First-principles data

According to DFT-r2SCAN, Sn(Hf) in HfTa₅N₆ (No. 164) (1 in every 4 substituted) has a unit-cell parameter a of 2.938 Å, a length of lattice vector c of 17.80 Å, an average distance from the dopant site to its 6 nearest neighbors of 2.513 Å and a volumetric strain based on volume per atom of 1.471 %.
At the GAM level, V(Ru)⁰ in Sr₂RuFeO₆ (No. 12) (40 atoms/cell) shows a total spin magnetic moment of the cell of 23.9 μ_B and a largest atomic spin magnetic moment of 3.248 μ_B.
According to MACE-MPA-0 (machine-learned potential), the (10-10) surface of BaPdO3 (P63mc) (4.9 Å film) has a surface energy per unit area of 0.5 J m⁻².
At the DFT-HSE06 level, Sc(Ag) in chalcopyrite AgAlTe₂ (1 in every 10 substituted) (remark: doubtful: a hybrid seldom loses a moment, so this one has probably kept a false state from its start) shows a theoretical largest E_g near the Fermi energy of 1.058 eV, a total spin magnetic moment of the cell of 0.000 μ_B and a largest atomic spin magnetic moment of 0.697 μ_B. As measured, undoped AgAlTe2 (I-42d) has a band gap of 2.27 eV.
At the DFT-PBEsol level, Ta₂Nb₂Se₃S₃ (No. 6) shows a bulk modulus of 94 GPa.
According to DFT-HSE06, HfPTe(010) (No. 71) (11.1 Å thin film) (remark: doubtful: it includes the strain energy of another functional's geometry) has a surface energy per unit area of 0.4 J m⁻².
At the DFT-r2SCAN level, Inᵢ⁰ in Hf₉TiIn₂ (No. 123) (24 atoms/cell) shows a maximum host-atom displacement Δr_max of 2.562 Å.
According to DFT-r2SCAN, O(F) (6-fold site) in Rb₂PdF₅ (No. 123) (1 in every 20 substituted) has a unit-cell parameter a of 6.082 Å, a length of lattice vector c of 4.140 Å, an average distance from the dopant site to its 2 nearest neighbors of 1.974 Å and a volumetric strain based on volume per atom of -0.209 %.
At the AM05 level, V(Sb)⁰ (site 1 of 6) in In₃Ga₅Sb₈ (No. 25) (32-atom supercell, elemental reference states) (remark: doubtful: it includes the strain energy of another functional's geometry) shows an E_f of 2.8 eV.
At the EAM (force field) level, PtAg (No. 166) shows a volume of 16 Å3/atom.
At the DFT-HSE06 level, Sc₂InAlN₄ (No. 99) shows a theoretical direct gap E_g,dir of 1.480 eV.
At the DFT-HSE06 level, Sr₃CuPtO₆ (No. 15) (remark: not the ground state) shows a theoretical HOMO-LUMO gap of 3.021 eV and a largest atomic spin magnetic moment of 0.714 μ_B.
At the DFT-PBEsol level, Pt(Ag) in Ag₃AsO₄ (No. 218) (1 in every 12 substituted) shows a substitution energy of 1.0 eV.
At the r²SCAN+D3(BJ)-ATM level, Sn substituting for In in Cu4In (C2/c) (1 in 6) (remark: doubtful: it includes the strain energy of another functional's geometry) shows a substitution energy of 0.1 eV.
At the DFT-PBEsol level, TiSiC2 (P-4m2) shows a bulk modulus of 190 GPa.
At the SevenNet-l3i5 (machine-learned potential) level, Cu₂GeSe₃(100) (No. 36) (11.7 Å thin film) shows a surface energy per unit area of 0.2 J m⁻².
According to DFT-PBEsol, A15 Mo₃Pt has an electronic density of states near the Fermi level (within about 0.4 eV) of 0.956 states/eV per atom.
According to rVV10, a neutral Li interstitial in NbW3Se6Te2 (Pm) (24-atom cell) (remark: doubtful: the cells may differ in a second way, such as a distortion that only some of them made, so their differences needn't come from the stated change) has an electronic density of states near the Fermi level (within about 0.4 eV) of 0.230 states/eV per atom.
According to DFT-PBEsol, a (112̄0) slab of Mn₃N (ca. 8 Å thick) (remark: doubtful) has a workfunction of 4.1 eV.
At the DFT-HSE06 level, Au₉CuAg₂ (No. 65) shows a theoretical band gap of 0.0 eV.
According to DFT-PBEsol, Hf(Y) in Mg₄LaY (No. 216) (1 in every 8 substituted) has an electronic density of states near the Fermi level (within about 0.4 eV) of 1.062 states/eV per atom.
According to DFT-r2SCAN, PtCo₂NiGe₄ (No. 6) has a ρ_calc of 9.914 g/cm^3, an average distance from each atom to its closest neighbor of 2.365 Å, a unit-cell parameter a of 5.295 Å, a unit cell dimension b of 3.476 Å, a length of lattice vector c of 6.027 Å and a lattice parameter β (conventional cell) of 90.18 deg.
At the DFT-HSE06 level, Cd(Ca) (12-fold site) in Ca₃Pd₉B₂Sn (No. 164) (1 in every 6 substituted) shows an electronic density of states near the Fermi level (within about 0.4 eV) of 0.267 states/eV per atom.
At the rev-vdW-DF2 level, P(Se) (site 3 of 3) in TiMo₃S₅Se₃ (No. 156) (1 in every 9 substituted) shows a substitution energy of 1.2 eV.
At the DFT-PBEsol level, Fe(Cr)⁰ in CrRuFeGe (No. 160) (32 atoms/cell) (remark: doubtful: the moment doesn't fit the electron count, so bands are partly filled on this k-mesh) shows a total spin magnetic moment of the cell of 2.819 μ_B and a largest atomic spin magnetic moment of 2.863 μ_B.
According to DFT-r2SCAN, CsK₂InF₄ (No. 8) has an average distance from Cs to its 6 nearest neighbors of 2.905 Å and an average distance from K to its 6 nearest neighbors of 2.893 Å.
At the DFT-PBEsol level, V(Hf)⁰ in HfNbMnCo (No. 216) (32-atom supercell, elemental reference states) shows an E_f of 3.5 eV.
At the DFT-r2SCAN level, Cu(Cr) in InCrBF₆ (No. 1) (1 in every 4 substituted) shows a unit-cell parameter a of 4.825 Å, a unit cell dimension b of 5.361 Å, a length of lattice vector c of 5.698 Å, an average distance from the dopant site to its 4 nearest neighbors of 2.104 Å and a volumetric strain based on volume per atom of -4.601 %.
According to DFT-r2SCAN, CoNiCu₆ (No. 156) has an electronic density of states near the Fermi level (within about 0.2 eV) of 0.475 states/eV per atom, a spin polarisation of the electronic states near the Fermi level of -29.65 % and a largest atomic spin magnetic moment of 1.936 μ_B.
At the HISS level, Cu₂O (No. 224) shows a theoretical band gap of 2.9 eV. Experiment gives it a band gap of 2.0 eV (cuprite).
At the MACE-MPA-0 (machine-learned potential) level, Hf(Co) in L21 TiCo₂Al (1 in every 16 substituted) shows a substitution energy of 2.9 eV.
According to r²SCAN+rVV10, Ta(Ge) in thortveitite-type In₂Ge₂O₇ (1 in every 8 substituted) has a substitution energy of -2.8 eV.